Calculations on a (113) slab of PbRu4SnZr2 (No. 123) with r2SCAN yield a surface energy of 2.10 J/m².
With r2SCAN+rVV10, we obtain for the (2-11) surface of Sb(N3)3 (P-1) a surface energy of 0.23 J/m².
Calculations on a (111) slab of Bi2CaMn3O11 (No. 201) with r2SCAN yield a surface energy of 0.46 J/m².
Calculations on the (100) surface of Ca3MgSe4 (Pm-3m) with r2SCAN+rVV10 yield a surface energy of 0.52 J/m².
Calculations on a (100) slab of Al14V (No. 136) with r2SCAN yield a surface energy of 0.93 J/m².
With r2SCAN+rVV10, we obtain for a (10-12) slab of F9Ge2Nb (No. 165) a surface energy of 0.15 J/m².
Calculations on a (103) slab of AgFO2Ti perovskite with r2SCAN (remark: perhaps lowered by a distortion) yield a surface energy of 0.49 J/m².
Calculations on a (110) slab of Cu3Mn2O12Ta2 (No. 201) with r2SCAN+U (remark: may be polar) yield a surface energy of 1.47 J/m².
Calculations on a (110) slab of AgAl3Ba (No. 107) with r2SCAN yield a surface energy of 0.85 J/m².
Calculations on the (100) surface of CsCuAl2Te4 (Ima2) with r2SCAN+rVV10 yield a surface energy of 0.20 J/m².
With r2SCAN, we obtain for the (010) surface of AgBi2NbTe2O10 (P-1) a surface energy of 0.39 J/m².
With r2SCAN+rVV10, we obtain for a (100) slab of AsCl3Rb4 (No. 4) a surface energy of 0.20 J/m².
With r2SCAN+rVV10, we obtain for a (120) slab of PdPtSe2 (No. 84) a surface energy of 1.03 J/m².
Calculations on a (012) slab of Bi2Cu3LuO3Se3 (No. 59) with r2SCAN yield a surface energy of 0.54 J/m².
With r2SCAN, we obtain for a (012) slab of MnSi (manganese monosilicide) (No. 62) a surface energy of 1.65 J/m².
With r2SCAN, we obtain for the (001) surface of Ba3Al12S20 (Pm) a surface energy of 0.58 J/m².
With r2SCAN+rVV10, we obtain for a (101) slab of ordered InSb0.5As0.5 (No. 92) a surface energy of 0.52 J/m².
With PBEsol, we obtain for a (001) slab of Cs2Ge5La4Se7Y2 (No. 1) a surface energy of 0.20 J/m².
Calculations on a (010) slab of NPdY2 (No. 63) with LDA yield a surface energy of 1.46 J/m².
With r2SCAN, we obtain for a (110) slab of Mg7Y (No. 63) a surface energy of 0.78 J/m².
With r2SCAN+rVV10, we obtain for a (112) slab of Ir2Os (No. 123) a surface energy of 3.39 J/m².
With r2SCAN, we obtain for a (101) slab of GaMnPdRh (No. 119) a surface energy of 1.84 J/m².
Calculations on a (11-1) slab of AgCsHfTe3 (No. 11) with r2SCAN+rVV10 yield a surface energy of 0.41 J/m².
Calculations on a (102) slab of AgAu2Cu (No. 123) with r2SCAN yield a surface energy of 1.01 J/m².
With r2SCAN, we obtain for a (11-20) slab of Al2Be7C2N4 (No. 167) a surface energy of 1.92 J/m².
With r2SCAN, we obtain for a (0001) slab of zeta-phase C3Ta4 a surface energy of 2.76 J/m².
With r2SCAN+rVV10, we obtain for a (110) slab of ordered MgSn0.5Si0.5As2 (No. 82) a surface energy of 0.81 J/m².
Calculations on the (001) surface of Mo4PdAuN2 (P2/m) with r2SCAN yield a surface energy of 1.28 J/m².
With r2SCAN+rVV10, we obtain for a (110) slab of ordered In0.875Ga0.125P (No. 216) a surface energy of 0.85 J/m².
Calculations on a (001) slab of LaRu2Si2 (No. 139) with r2SCAN+rVV10 yield a surface energy of 1.60 J/m².
With r2SCAN, we obtain for a (10-11) slab of BeO (beryllium oxide) (No. 160) (remark: may be polar) a surface energy of 1.94 J/m².
With r2SCAN+rVV10, we obtain for a (121) slab of Mg2MnN2 (No. 72) a surface energy of 1.20 J/m².